Computed values

bare ruthenium(0001), tricarbonyl(1,3-cyclohexadiene)ruthenium adsorbed on a full inhibitor layer of butanal (bound by butanal → C4H7O* + ½ H2; 3.8 per nm²), less one molecule per cell,, 1.57 nm² cell by r2SCAN+rVV10 (remark: it binds more strongly between the inhibitors; the inhibitors move aside, over an unknown barrier) => minimum interatomic distance between O of the adsorbed molecule and Ru of the substrate surface 2.30 Å, height of the precursor Ru atom above the topmost heavy atom of the undisturbed layer 0.8 Å, net Bader charge of the adsorbed molecule -0.04 e